First-principles data

Formula & Space group & Case & Theory & Remark & Result \\
\hline
CaSn$_2$S$_5$ & P-1 & - & DFT (r2SCAN) & - & formation energy per atom -0.92 eV/atom \\
ZrAsS(100) surface & Immm & 3.6 Å film & hybrid DFT (HSE06) & doubtful: it includes the strain energy of another functional's geometry & surface energy γ 0.94 J m-2 \\
In$_4$Ga$_2$AsSb$_5$ & P3m1 & Sn substituting for In (site 2 of 4), 1 in 12 & DFT (r2SCAN) & - & calculated E$_{gap}$ (HOMO-LUMO) 0.000 eV \\
LaGaAl$_2$O$_6$ & P-1 & - & MACE-MPA-0+D3(BJ) (machine-learned potential) & - & atomic volume 12.4 Å3/atom \\
SnGe3S2Se2 & R3m & - & DFT (r2SCAN) & doubtful: it includes the strain energy of another functional's geometry & formation energy per atom -0.20 eV/atom \\
RbNbCl$_6$ & R-3 & - & DFT (r2SCAN) & - & second-order elastic constant C$_{44}$ 7.94 GPa; isotropic Poisson ratio (VRH) 0.263; v$_L$ (polycrystal) 2.813 km s⁻¹; transverse sound velocity v$_t$ of the polycrystalline aggregate 1.595 km s⁻¹; θ$_D$ from elastic constants 174.5 K \\
Ta$_2$MoN$_3$ & P-6m2 & As substituting for N (next to 6 Ta), 1 in 12 & vdW-DF-C09 & doubtful: it includes the strain energy of another functional's geometry & substitutional energy 6.06 eV \\
Zr$_4$ZnO$_2$ & P2$_1$/m & neutral vacant Zn site, 28-atom cell & DFT (PBEsol) & - & density of states within about 0.4 eV of the Fermi energy 0.495 states/eV per atom \\
Nb$_2$CoSi$_2$ & Immm & - & hybrid DFT (HSE06) & - & bulk elastic modulus 230 GPa \\
Hf$_6$O & C2/m & - & DFT (r2SCAN) & - & a-axis lattice constant 5.554 Å; lattice parameter b 9.617 Å; cell parameter along the c axis 5.100 Å \\
TiIrCoSi & F-43m & (110) surface, 6.3 Å film & hybrid DFT (HSE06) & not the ground state & net magnetic moment μ 0.24 μ_B/atom \\
SrAgSi & P63/mmc & neutral Ag vacancy, 24-atom cell & r2SCAN+rVV10+SOC & - & density of states within about 0.4 eV of the Fermi energy 0.726 states/eV per atom \\
Cs$_2$MoCl$_4$Br$_2$ & I4/mmm & Ba substituting for Cs, 1 in 8 & PBEsol+DMFT & - & maximum long-time d-shell magnetic moment in the paramagnetic phase 2.088 μ_B; highest instantaneous on-site magnetic moment of the d electrons 2.443 μ_B \\
PBr$_5$ & Pbcm & neutral vacant P site, 48-atom cell & TM & - & total spin magnetic moment of the cell 1 μ_B; max. atomic spin moment m$_s$ 0.226 μ_B \\
MgPd$_3$P(010) surface & P2$_1$/m & 7.8 Å film & SOGGA & - & work function Φ 4.52 eV \\
CaI2 & R-3m & sheet, 2 layers & r2SCAN+rVV10 & - & ionization energy 7.06 eV \\
Hf$_4$ZrC$_4$ & I4/m & P substituting for C, 1 in 16 & MS-PBEl & doubtful: it includes the strain energy of another functional's geometry & substitutional energy 0.50 eV \\
HfIrIn & P-62m & neutral Ir-on-In antisite defect, 27-atom cell, from the pure elements & r2SCAN+SOC & doubtful: it includes the strain energy of another functional's geometry & E$_{form}$ 0.85 eV \\
Ni5Cu3In4 & P2/m & neutral Cu vacancy (next to 4 In and 8 Ni), 24-atom cell & DFT (r2SCAN) & - & mean outward relaxation of the nearest neighbours around the defect 0.017 Å; maximum change in position of a host atom 0.138 Å \\
ScAg2Zn & Cmcm & - & DFT (LDA) & - & density of states within about 0.2 eV of the Fermi energy 0.609 states/eV per atom \\
Ca2Au2PSb & P3m1 & (11-20) surface, 8.9 Å film & rev-vdW-DF2 & doubtful: it includes the strain energy of another functional's geometry & surface energy γ 0.74 J m-2 \\
Ni$_2$Cu & C2/c & - & HSEsol & - & calculated bandgap 0.00 eV \\
Y3Si & Pnma & (010) surface, 13.6 Å film & DFT (PBEsol) & - & work function Φ 2.97 eV \\
TiTaCo2Al4 & Pmm2 & neutral Ta vacancy, 32-atom cell, from the pure elements & DFT (r2SCAN) & - & E$_{form}$ 1.38 eV \\